Computed values

PBE+U predicts that Mn₂PtO₆ [P4₂/mnm] has a maximum local spin moment of 3.440 μ_B. PBE+U gives BaSrReSnO₆ [P3m1] (with the lattice vectors of BaSrMnSnO₆) a maximum local spin moment of 2.007 μ_B. DFT-LDA predicts that VNbO4 [Cmmm] (remark: doubtful: differences from other cells or methods may come from unequal k-meshes, smearings or other settings) has a maximum local spin moment of 1.081 μ_B. DFT (PBEsol) predicts that Mn2SSe [C222] (+3.38% shear strain between [001] and [100]) has a maximum local spin moment of 3.935 μ_B.